DFT results

4H-silicon carbide, point defect Co_Si, 4H polytype, charge -2, spin 3/2, on the hexagonal site of Si, about C3v symmetry, nucleus: Si with 4 C at 1.82 to 1.91 Å, 3.07 Å from the atom with the most spin, mean of 3 alike by HSE06 -> Voronoi atomic spin population ρ 0.011 electrons, local s-channel spin population (PAW-sphere projection) 0.001 electrons, local p-channel spin population (PAW-sphere projection) 0.003 electrons, d-orbital spin population in the atom's PAW sphere 0.002 electrons
diamond cubic silicon, C_Si-Cr_i pair, charge 0, spin 2, about Cs symmetry, nucleus: C with 3 Si at 1.91 to 1.94 Å and 1 Cr at 2.08 Å, part of the defect, 2.08 Å from the atom with the most spin by DD-PBE0 on HSE06 geometries -> Voronoi atomic spin population ρ -0.025 electrons
ferroelectric orthorhombic hafnium oxide, H_i-H_i pair, charge +1, spin 1/2, about C1 symmetry, nucleus: Hf with 7 O at 2.05 to 2.22 Å, 4.63 Å from the atom with the most spin by HSE06 (remark: this charge is never the stable one; the electron may be partly the host's own) -> Voronoi atomic spin population ρ 0.013 electrons, local s-channel spin population (PAW-sphere projection) 0.001 electrons, local p-channel spin population (PAW-sphere projection) 0.001 electrons, d-orbital spin population in the atom's PAW sphere 0.011 electrons